Computed values

Zr2Co2Ag in Immm by DFT-PBEsol → longitudinal wave velocity of the polycrystalline aggregate 4.861 km s⁻¹, polycrystalline transverse sound velocity 2.024 km s⁻¹, Debye temperature from elastic constants 270.8 K
Ru3PdAl4 in Im-3m, no. 229 by DFT-PBEsol → longitudinal wave velocity of the polycrystalline aggregate 6.650 km s⁻¹, polycrystalline transverse sound velocity 3.698 km s⁻¹, Debye temperature from elastic constants 517.6 K
Cd2HgMgSSe3 in Pm, no. 6 by DFT-PBEsol → longitudinal wave velocity of the polycrystalline aggregate 3.594 km s⁻¹, polycrystalline transverse sound velocity 1.636 km s⁻¹, Debye temperature from elastic constants 183.3 K
Hf2N2Se in P6_3/mmc, no. 194 by DFT-PBEsol → longitudinal wave velocity of the polycrystalline aggregate 5.134 km s⁻¹, polycrystalline transverse sound velocity 2.735 km s⁻¹, Debye temperature from elastic constants 372.6 K
LiMgZrAu in F-43m, no. 216 by PET-MAD-S 1.6 (machine-learned potential) → longitudinal wave velocity of the polycrystalline aggregate 4.352 km s⁻¹, polycrystalline transverse sound velocity 2.297 km s⁻¹, Debye temperature from elastic constants 291.4 K
CaCdCu4O6 in Pmm2, no. 25 by DFT-PBEsol → longitudinal wave velocity of the polycrystalline aggregate 4.447 km s⁻¹, polycrystalline transverse sound velocity 2.182 km s⁻¹, Debye temperature from elastic constants 319.4 K
Ba6SnPb2Ge3 in C2, no. 5 by DFT-PBEsol → longitudinal wave velocity of the polycrystalline aggregate 2.958 km s⁻¹, polycrystalline transverse sound velocity 1.655 km s⁻¹, Debye temperature from elastic constants 166.7 K
LiZrIrSi in F-43m, no. 216 by PET-OMat-S (machine-learned potential) → longitudinal wave velocity of the polycrystalline aggregate 5.404 km s⁻¹, polycrystalline transverse sound velocity 2.904 km s⁻¹, Debye temperature from elastic constants 392.0 K